Simulation summary

At the PBEsol on HSE06 geometries level, La_Zr-W_Hf in HfZrO4 (Pc, No. 7) (polar orthorhombic phase, Hf and Zr in alternate (001) planes, charge -2, spin 3/2, about C1 symmetry, nucleus: W with 6 O at 2.05 to 2.21 Å, part of the defect and with the most spin) shows a net spin within the atom's Voronoi cell of 1.930 electrons.
According to r²SCAN on HSE06 geometries, Hf_Zr-N_O in monoclinic ZrO2 (P2_1/c, No. 14) (charge 0, spin 1/2, on the O site with 3 Zr at a mean 2.09 Å, about C1 symmetry, nucleus: Hf with 6 O at 2.04 to 2.24 Å and 1 N at 2.11 Å, part of the defect, 2.11 Å from the atom with the most spin) (remark: this charge is never the stable one) has a net spin within the atom's Voronoi cell of -0.005 electrons.
According to r²SCAN on HSE06 geometries, C_O-Zr_Hf in monoclinic HfO2 (P2_1/c, No. 14) (charge -1, spin 1/2, on the O site with 4 Hf at a mean 2.20 Å, about C1 symmetry, nucleus: Hf with 6 O at 2.08 to 2.24 Å and 1 C at 2.21 Å, 2.21 Å from the atom with the most spin) (remark: this charge is never the stable one) has a net spin within the atom's Voronoi cell of -0.004 electrons.
At the HSE level, Au on Si's site next to Sn on Si's site in diamond cubic Si (Fd-3m) (charge +1, spin 1, about C3v symmetry, nucleus: Si with 3 Si at 2.34 to 2.36 Å and 1 Au at 2.42 Å, 2.42 Å from the atom with the most spin, mean of 3 alike) (remark: the ground state is unsure) shows a net spin within the atom's Voronoi cell of 0.252 electrons, an atomic s spin population ρs (PAW sphere) of 0.009 electrons, a site-projected net spin of p character (PAW sphere) of 0.095 electrons and a d contribution to the site's PAW-sphere spin magnetisation of 0.004 electrons.
At the r²SCAN on HSE06 geometries level, Pt_Si in 3C-SiC (F-43m, No. 216) (3C polytype, charge -1, spin 3/2, about Td symmetry, nucleus: C with 3 Si at 1.85 Å and 1 Pt at 2.07 Å, 2.07 Å from the atom with the most spin, mean of 4 alike) shows a net spin within the atom's Voronoi cell of 0.261 electrons.
According to PBEsol on HSE06 geometries, C_N-Zr_Al in AlN (charge -1, spin 1/2, about Cs symmetry, nucleus: Zr with 4 N at 2.09 to 2.78 Å and 1 C at 2.14 Å, part of the defect and with the most spin) has a net spin within the atom's Voronoi cell of 0.374 electrons.
At the DD-PBE0 on HSE06 geometries level, Mn_i in Ge (at the measured lattice, charge +2, spin 5/2, about Td symmetry, nucleus: Ge with 4 Ge at 2.44 to 2.45 Å, 4.71 Å from the atom with the most spin, mean of 12 alike) shows a net spin within the atom's Voronoi cell of 0.008 electrons.
According to HSE, Ir_Si in zinc-blende SiGe (F-43m, No. 216) (an ordered alloy, charge 0, spin 1/2, about C3v symmetry, nucleus: Si with 4 Ge at 2.40 Å, 7.93 Å from the atom with the most spin, mean of 3 alike) has a net spin within the atom's Voronoi cell of 0.008 electrons, an atomic s spin population ρs (PAW sphere) of 0.001 electrons and a site-projected net spin of p character (PAW sphere) of 0.003 electrons.
According to r²SCAN on HSE06 geometries, La_Hf-H_i in HfSiO4 (I4_1/amd, No. 141) (charge +1, spin 1/2, about C1 symmetry, nucleus: O with 1 Si at 1.66 Å and 2 Hf at 2.19 to 2.30 Å, 2.24 Å from the atom with the most spin) (remark: the defect's images may have set the spin's place) has a net spin within the atom's Voronoi cell of 0.341 electrons.
According to HSE, Al_La-N_O in hexagonal La2O3 (charge +2, spin 1/2, on the O site with 4 La at a mean 2.39 Å, about C1 symmetry, nucleus: La with 7 O at 2.32 to 2.78 Å, 3.54 Å from the atom with the most spin) has a net spin within the atom's Voronoi cell of 0.004 electrons, a site-projected net spin of p character (PAW sphere) of 0.001 electrons, a d contribution to the site's PAW-sphere spin magnetisation of 0.001 electrons and a f component of the site's PAW-sphere spin magnetisation of 0.001 electrons.